CCSD(T)//ωB97X-D3(BJ) predicts that the gas-phase EI fragmentation pathway BH₂(CF₃) + e⁻ → [BH₂]⁺ + CF₃ + 2e⁻ (remark: not checked against measurements) has a thermodynamic threshold (T = 0 K) of 12.63 eV.
B2GP-PLYP-D3(BJ)//ωB97X-D3(BJ) predicts that the gas-phase dissociative ionization e⁻ + TaF5(NMe3) → TaF5 + NMe3⁺ + 2 e⁻ (remark: not checked against measurements) has a thermodynamic threshold (T = 0 K) of 9.26 eV.
B2GP-PLYP-D3(BJ)//ωB97X-D3(BJ) predicts that the I-loss channel forming WI₅⁻ in DEA to gaseous WI₆ (remark: not checked against measurements; the neutral has a lower form) has a thermodynamic threshold (T = 0 K) of -2.17 eV.
ωB97M-V//ωB97X-D3(BJ) predicts that the electron-attachment-induced cleavage of vapor-phase AlHF into neutral AlF and the atomic hydrogen anion (remark: not checked against measurements) has a thermodynamic threshold (T = 0 K) of 0.46 eV.